Computed values

InCu2ScO4 (C2/m, monoclinic), (010) biaxial strain, ε = -1.5% by DFT (LDA) => electron effective mass m* 0.50 m_0